Simulation summary

compound & system & functional & remark & defect formation energy at the electrode Fermi level, referenced to O2 molecules [eV] \\
\hline
interstitial oxygen in a monoclinic HfO2(010) stack between TiN(001) electrodes, enriched by 7.5 O per nm² & in the electrode's outer plane at interface 2, 9.4×10¹³ per cm² & GGA-PBEsol & one site in one model; the defect moves or rebonds away from this site; includes a wider rearrangement of the stack; not checked against measurements & -2.37 \\